First-principles data

compound	space group	case	functional	on-site force constant of Mo (in any direction) [eV/Å²]
zinc-blende indium(III) arsenide	F4̄3m	Mo_In, charge state +1, 2 unpaired electrons	HSE06	13.1